Cu2CdSnSe3S (#8), Cu vacancy defect, defect formation energy minimized over growth conditions | r2SCAN with HSE06 band edges | formation energy in the 0 charge state with the Fermi level at the valence band maximum 0.79 eV | formation energy in the -1 charge state with the Fermi level at the valence band maximum 0.83 eV
LaMg3Bi3 (#148), substitutional Zr impurity at the La site, defect formation energy minimized over growth conditions | r2SCAN+rVV10 with HSE06 band edges (remark: further charges may be stable) | formation energy in the +1 charge state with the Fermi level at the valence band maximum 0.79 eV | formation energy in the 0 charge state with the Fermi level at the valence band maximum 1.28 eV | formation energy in the -1 charge state with the Fermi level at the valence band maximum 2.15 eV
CsNiCl3 (P63/mmc), (11-20) surface, ending in half a plane of CsNiCl over Cl | r2SCAN+U+rVV10 | local magnetic moment of the topmost Ni atoms 1.62 μ_B
La5Ir4Sn10 (P4/mbm), (110) surface, ending in 2 Sn over 2 La | r2SCAN meta-GGA | workfunction 3.86 eV
Cu2ZnGe0.875Sn0.125S4 (I-42m), random alloy | r2SCAN meta-GGA | E_mix 1.3 meV/atom | regular-solution interaction parameter 0.097 eV per shared site | density 4.44 g/cc | volume in excess of the Vegard's law prediction 0.0 %
SrNb4O11 (P6322), Nb and Sr on each other's sites, charge: 0 | r2SCAN meta-GGA | formation energy of a close antisite pair 3.51 eV
Zn0.743Pb0.257Se (F-43m), random alloy | r2SCAN meta-GGA (remark: The cell didn't keep the structure that is given, since its atoms moved up to 1.6 Å from their sites and it was strained by 9%, so its values are those of a distorted form) | E_mix 34.3 meV/atom | regular-solution interaction parameter 0.359 eV per shared site | density 5.86 g/cc | volume in excess of the Vegard's law prediction -2.2 %
ordered Hg0.25Cd0.75S (#215), S self-interstitial | r2SCAN+rVV10 with HSE06 band edges | unpaired-electron count n_unp at a net charge of +2 0.00 | unpaired-electron count n_unp at a net charge of +1 1 | unpaired-electron count n_unp at a net charge of 0 0.00